tetragonal BiHfMg in P4/nmm by DFT (r2SCAN) -> DOS near EF (about ±0.2 eV) 0.305 states/eV per atom, modulus of rigidity (Hill average) 39.61 GPa, Young's modulus E in the Hill approximation 100.1 GPa, C11 117.4 GPa, C12 54.91 GPa, C13 38.61 GPa
AgHF2 in P63/mmc, +0.8% biaxial strain in the (0001) plane by DFT (PBEsol) -> strain energy per atom -0.035 meV atom⁻¹, avg. in-plane stress (+ = tension) 0.165 GPa
tetragonal CdPb₄S₅ in I4/mmm by DFT (PBEsol) -> harmonic average of the effective mass of holes over crystal directions 0.200 m0
tetragonal AlHgY₂ in P4/mmm by DFT (LDA) -> DOS near EF (about ±0.2 eV) 0.618 states/eV per atom, avg. Fermi velocity vF 3.353 10⁵ m/s